First-principles data

a-InGaZnO₄ at a low density of 4.75 g/cm³, metal with a share of the trapped electrons at interstitial H (charge -1; with two electrons trapped on metals) by LAK ΔSCF on r2SCAN geometries (remark: not checked against measurements; a learned potential made the glass; most sites may ionize in a larger cell; some sites include a lasting rearrangement of the glass; most sites are probably less stable than at charge +1) -> 1σ width of the Zn 2p core-level shift (CLS) distribution for the 7 sites where that species is Zn 0.23 eV